Computed values

TiNi4 (I4/m) was studied in DFT (PBEsol), where its elastic constant C33 equals 275.1 GPa, its elastic constant C44 equals 114.8 GPa, its Poisson's ratio (Hill average) equals 0.338, its longitudinal speed of sound in a polycrystal equals 6.149 km/s, its transverse speed of sound in a polycrystal equals 3.046 km/s and its elastic Debye temperature equals 455.2 K. WNi<sub>3</sub> (No. 194) was studied in DFT (PBEsol), where its elastic constant C33 equals 482.0 GPa, its elastic constant C44 equals 84.61 GPa, its Poisson's ratio (Hill average) equals 0.325, its longitudinal speed of sound in a polycrystal equals 5.623 km/s, its transverse speed of sound in a polycrystal equals 2.864 km/s and its elastic Debye temperature equals 422.9 K. Sc<sub>2</sub>TeS (No. 194) was studied in DFT (PBEsol), where its elastic constant C33 equals 158.7 GPa, its elastic constant C44 equals 79.52 GPa, its Poisson's ratio (Hill average) equals 0.251, its longitudinal speed of sound in a polycrystal equals 5.623 km/s, its transverse speed of sound in a polycrystal equals 3.243 km/s and its elastic Debye temperature equals 393.6 K. Mg<sub>5</sub>S<sub>4</sub>Se (No. 139) was studied in DFT (PBEsol), where its elastic constant C33 equals 147.8 GPa, its elastic constant C44 equals 51.43 GPa, its Poisson's ratio (Hill average) equals 0.218, its longitudinal speed of sound in a polycrystal equals 6.914 km/s, its transverse speed of sound in a polycrystal equals 4.151 km/s and its elastic Debye temperature equals 522.2 K. Ca<sub>2</sub>Pd<sub>3</sub>Al (No. 166) was studied in HSE06 hybrid DFT, where its elastic constant C33 equals 163.7 GPa, its elastic constant C44 equals 19.83 GPa, its Poisson's ratio (Hill average) equals 0.326, its longitudinal speed of sound in a polycrystal equals 4.610 km/s, its transverse speed of sound in a polycrystal equals 2.343 km/s and its elastic Debye temperature equals 292.4 K. Y<sub>2</sub>O<sub>2</sub>BrI (No. 99) was studied in DFT-LDA, where its elastic constant C33 equals 29.71 GPa, its elastic constant C44 equals 16.21 GPa and its Poisson's ratio (Hill average) equals 0.217. Rh<sub>5</sub>Co (No. 123) was studied in DFT (PBEsol), where its elastic constant C33 equals 420.7 GPa, its elastic constant C44 equals 202.1 GPa, its largest spin moment on one atom equals 1.565 μB, its Poisson's ratio (Hill average) equals 0.257, its longitudinal speed of sound in a polycrystal equals 6.362 km/s and its transverse speed of sound in a polycrystal equals 3.636 km/s. LiZn<sub>2</sub>ScSe<sub>4</sub> (No. 121) was studied in DFT (PBEsol), where its elastic constant C33 equals 66.46 GPa, its elastic constant C44 equals 14.46 GPa, its Poisson's ratio (Hill average) equals 0.368, its longitudinal speed of sound in a polycrystal equals 3.900 km/s, its transverse speed of sound in a polycrystal equals 1.781 km/s and its elastic Debye temperature equals 207.7 K. Within DFT (PBEsol), Ti3Bi2 (R-3m) is found to have an elastic constant C33 of 145.9 GPa, an elastic constant C44 of 50.51 GPa, a Poisson's ratio (Hill average) of 0.308, a longitudinal speed of sound in a polycrystal of 3.962 km/s, a transverse speed of sound in a polycrystal of 2.086 km/s and an elastic Debye temperature of 253.2 K. Within DFT (PBEsol), LaYIr<sub>2</sub>B<sub>2</sub>N<sub>2</sub> (No. 99) is found to have an elastic constant C33 of 354.1 GPa, an elastic constant C44 of 85.78 GPa, a Poisson's ratio (Hill average) of 0.312, a longitudinal speed of sound in a polycrystal of 5.672 km/s, a transverse speed of sound in a polycrystal of 2.966 km/s and an elastic Debye temperature of 416.6 K. BaLaCa<sub>2</sub>Pt (No. 123) was studied in DFT (PBEsol), where its elastic constant C33 equals 87.69 GPa, its elastic constant C44 equals 15.34 GPa, its Drude plasma energy (mean over directions) equals 2.599 eV, its Drude plasma energy (in the basal plane) equals 2.497 eV, its Drude plasma energy (along c) equals 2.794 eV and its resistivity times mean free path, ρλ (mean over directions) equals 26.82 10⁻¹⁶ Ω m². In<sub>2</sub>Al<sub>2</sub>AsP<sub>3</sub> (No. 115) was studied in r2SCAN meta-GGA, where its elastic constant C33 equals 111.3 GPa, its elastic constant C44 equals 53.16 GPa, its Poisson's ratio (Hill average) equals 0.271, its Vickers hardness (empirical estimate) equals 6.177 GPa, its longitudinal speed of sound in a polycrystal equals 5.727 km/s and its transverse speed of sound in a polycrystal equals 3.209 km/s.